At the MACE-MPA-0 (machine-learned potential) level, Pb3S2Se (P-3m1) shows a min. optical phonon freq. at Γ (imag. as negative) of 27.18 cm^-1.
According to MACE-MPA-0 (machine-learned potential), SnCdO2 (P4mm) (remark: doubtful: it includes the strain energy of another functional's geometry) has a ΔHf of -1.11 eV atom⁻¹.